DFT results

formula & case & method & remark & result \\
\hline
aqueous cleavage of the Si-C bond of Si(OH)3-CH=CH2 (a cluster model of a low-k film, as made or after a plasma) by acid hydrolysis with H3O⁺ & with 3 extra water molecules treated explicitly, 1 mol L⁻¹ etchant, direct pathway involving no adduct & PBE0-D3(BJ)/SMD//B3LYP-D4 & this method missed its lab check; probably too high, as the hydronium must stay beside the bond & Gibbs energy of the reactant complex relative to the separated reactants (25 °C) 20.6 kJ/mol; Gibbs energy of the first transition state relative to the separated reactants (H transfer, 25 °C) 127.1 kJ/mol; Gibbs energy of the intermediate relative to the separated reactants (with the bond whole, 25 °C) 86.6 kJ/mol; Gibbs energy of the second transition state relative to the separated reactants (Si-O forms and Si-C breaks, 25 °C) 97.5 kJ/mol; Gibbs energy of the product complex relative to the separated reactants (25 °C) -53.8 kJ/mol \\
breaking of the Si-N bond of the SiN_x model cluster Si(NHSiH$_3$)$_3$-NH$_2$ by the H$_3$PO$_4$/H$_3$O⁺ pair in water & microsolvated by 3 additional H2O, c(preassociated etchant) = 1 mol/L, associative path & LC-ωPBE-D3(BJ)/SMD//B3LYP-D4 & this method missed its lab check & Gibbs energy of the reactant complex relative to the separated reactants (25 °C) -20.4 kJ/mol; Gibbs energy of the first intermediate relative to the separated reactants (adduct, 25 °C) -34.4 kJ/mol; Gibbs energy of the second transition state relative to the separated reactants (H transfer, 25 °C) -37.4 kJ/mol; Gibbs energy of the second intermediate relative to the separated reactants (adduct, 25 °C) -61.4 kJ/mol; Gibbs energy of the third transition state relative to the separated reactants (Si-N breaks, 25 °C) -42.1 kJ/mol; Gibbs energy of the product complex relative to the separated reactants (25 °C) -99.9 kJ/mol \\
the aqueous oxidation of the Si-Si bond of Si(SiH3)F2-SiH3 (a cluster model of silicon) by H2O2 with NH3 & 3 further explicit waters, etchant at 1 mol/L, its parts already together, multistep oxidation & ωB97M-V/SMD//B3LYP-D4 & this method missed its lab check & Gibbs energy of the reactant complex relative to the separated reactants (25 °C) 19.9 kJ/mol; Gibbs energy of the first transition state relative to the separated reactants (Si-O forms and H transfer, 25 °C) 21.6 kJ/mol; Gibbs energy of the intermediate relative to the separated reactants (adduct, 25 °C) -11.9 kJ/mol; Gibbs energy of the second transition state relative to the separated reactants (Si-O forms, Si-Si breaks and O-O breaks, 25 °C) 21.7 kJ/mol; Gibbs energy of the product complex relative to the separated reactants (25 °C) -565.2 kJ/mol \\
the aqueous cleavage of the Si-C bond of Si(OH)F2-CH2SiH3 (a cluster model of SiC or SiCO) by acid hydrolysis with H3O⁺ & 3 further explicit waters, etchant at 1 mol/L, associative path & ωB97M-V/SMD//B3LYP-D4 & this method missed its lab check; probably too high, as the hydronium must stay beside the bond & Gibbs energy of the reactant complex relative to the separated reactants (25 °C) 33.4 kJ/mol; Gibbs energy of the first transition state relative to the separated reactants (Si-O forms, 25 °C) 59.7 kJ/mol; Gibbs energy of the second transition state relative to the separated reactants (Si-C breaks and 3 H transfers, 25 °C) 188.3 kJ/mol; Gibbs energy of the product complex relative to the separated reactants (25 °C) -32.7 kJ/mol \\